We ran rev-vdW-DF2 on the O$_3$* → O$_2$* + O* step on the (211) facet of Rh precovered with 1.7 hfac per nm² (1.78 nm² cell, hfac: hexafluoroacetylacetonate) (remark: not checked against measurements; it may split as it lands; the layer has a lower arrangement that the search missed; the search may have missed a lower arrangement of the layer) and found that its Δ$_r$E for separately adsorbed species is -2.63 eV.
When beryllium replacing gallium neighboring titanium replacing gallium in beta-gallium(III) oxide [C2/m] (most favourable atomic arrangement for each defect charge) is calculated with hybrid DFT (HSE06) (remark: the supercell may bias an open shell's anisotropy; its two charges lie on unlike sites or axes; not checked against measurements), the ε(0/-1) − E$_{VBM}$ at ΔV/V = -1.5% (hydrostatic) is 4.094 eV, the ε(0/-1) − E$_{VBM}$ at ΔV/V = +1.5% (hydrostatic) is 4.002 eV, the thermodynamic transition level ε(0/-1) relative to the valence band maximum under -2% biaxial strain in the (001) plane is 4.207 eV, the thermodynamic transition level ε(0/-1) relative to the valence band maximum under +2% biaxial strain in the (001) plane is 3.784 eV, the thermodynamic transition level ε(0/-1) relative to the valence band maximum, uniaxial stress along [100] giving -1% strain is 4.060 eV and the thermodynamic transition level ε(0/-1) relative to the valence band maximum, uniaxial stress along [100] giving +1% strain is 4.031 eV.
We ran ωB97M-V/SMD//B3LYP-D4 on NH$_2$O⁻-mediated Si–P bond cleavage in SiH$_2$(OH)–PH$_2$ in water, a cluster model of phosphorus-doped silicon (3 added explicit waters, c(etchant) = 1 mol/L, along the associative path) (remark: this method missed its lab check) and found that its electronic energy of the product complex relative to the isolated reactants is -131.8 kJ/mol.
When the reaction Al-O + HF → Al-F + H-O of one molecule with one Al-O bond in amorphous MgAl2O4 (at one 1.74 Å bond picked as typical, with the attacked Al bonded to 4 O, and the leaving O to 2 Al and 1 Mg at angles of 94° and 122° to the bond, in the product) is calculated with r2SCAN+rVV10 (remark: a learned potential made the glass; other bonds change too; the molecule falls apart with no barrier; the attacked bond doesn't fully break), the Bader charge on Al at the site of attack is 2.51 e, the Bader charge on the leaving O atom is -1.50 e, the Bader charge of the molecule-derived F is -0.90 e and the net Bader charge on the transferring H is 0.64 e.
When phosphorus replacing tellurium neighboring a hydrogen interstitial defect in cadmium telluride (charge state 0) is calculated with DFT (r2SCAN) (remark: such values missed their lab check, which had only other elements), the initial-state Cd 3d core-level shift (CLS) in binding energy vs. pristine bulk, mean over 3 atoms 2.8 Å from the defect centre is -0.17 eV, the initial-state Cd 3d core-level shift ΔE$_B$ with respect to the perfect crystal for the atom at 3.1 Å from the defect centre is 0.41 eV, the initial-state Te 3d core-level shift (CLS) in binding energy vs. pristine bulk, mean over 3 atoms 4.4 Å from the defect centre is 0.15 eV, the initial-state Te 3d core-level shift (CLS) in binding energy vs. pristine bulk, mean over 4 atoms 4.6 Å from the defect centre is -0.03 eV and the initial-state Te 3d core-level shift (CLS) in binding energy vs. pristine bulk, mean over 3 atoms 4.9 Å from the defect centre is -0.09 eV.
When carbon replacing oxygen in hexagonal lanthana (net magnetization 1 μB (q = +3), 2 μB (q = +2), metastable geometry for q = +3) is calculated with HSE06 + one-dimensional multiphonon theory (remark: one charge is never the lowest (negative U); the host also self-traps holes; such values missed their lab check badly, and real capture can be far faster), the hole capture cross section by direct multiphonon emission at room temperature for the defect in charge state +2 is 1.9e-20 cm², the hole capture cross section by direct multiphonon emission at 150 K for the defect in charge state +2 is 5.2e-22 cm², the hole capture cross section by direct multiphonon emission at 450 K for the defect in charge state +2 is 1.3e-19 cm², the hole capture coefficient C$_p$ at room temperature by direct multiphonon capture, initial charge state +2 is 1.5e-13 cm³/s and the activation energy of the hole capture cross section near 300 K for charge state +2 is 0.13 eV.
We ran LAK on r2SCAN geometries on an O atom (bonded to 1 In, 1 Ga and 1 Zn; 2.89 Å from the defect) at an O vacancy holding one H (charge -1; as H on metal; the missing O was bonded to 2 In, 1 Ga and 1 Zn; nearest metals In at 1.8 Å, In at 2.2 Å, Ga at 2.4 Å, Zn at 2.8 Å and Zn at 3.4 Å) in amorphous In-Ga-Zn oxide (In:Ga:Zn = 2:1:3) (remark: such values missed their lab check; a learned potential made the glass; it may ionize in a larger cell; metals trap two of the electrons, and in HSE06 such forms are almost never as stable as charge +1; includes a lasting rearrangement of the glass) and found that its ¹⁷O C_Q is -2.15 MHz.
When the bound Cl–vacancy pair, with the vacancy on the Ni site, in trigonal Ni$_2$Al$_3$ [P-3m1] is calculated with PBEsol on rescaled r2SCAN geometries (remark: not checked against measurements; the lowest interstitial has a host atom off its site, which may take a high barrier to reach; in the undisturbed crystal it would dissolve less, bind to vacancies much more strongly and perhaps move faster), the log₁₀(N$_{vac}$/N$_{host}$) for a trapped Cl fraction of 0.5 at T = 100 °C is -17.5, the log₁₀(N$_{vac}$/N$_{host}$) for a trapped Cl fraction of 0.5 at T = 400 °C is -9.6 and the log₁₀(N$_{vac}$/N$_{host}$) for a trapped Cl fraction of 0.5 at T = 800 °C is -5.9.